Computed values

Within PBEsol on HSE06 geometries, a substitutional O impurity at the N site complexed with a substitutional O impurity at the N site (ON–ON) in hexagonal BN (at the measured lattice, charge -1, spin 1/2, about C1 symmetry, nucleus: B with 3 N at 1.44 to 1.45 Å, 2.3 Å from the atom with the most spin) is found to have an isotropic hyperfine parameter a for ¹¹B of 6.35 MHz, an axial part b of the boron-11 hyperfine tensor (where A∥ = a + 2b) of 1.65 MHz, an e²qQ/h for ¹¹B of 3.43 MHz and an atomic spin population (Voronoi partitioning) of 0.025 electrons.